Computed values

We ran DFT-HSE06 on a Si atom (bonded to 4 Si at 2.35 to 2.36 Å; 7.2 Å into the Si from the Si/SiO2 interface at the channel's upper face) in a stack of HfO$_2$/SiO$_2$ on a (001)-oriented silicon substrate (remark: one small model of the interface) and found that its q_Si (IAO, ground state) is 0.00 e.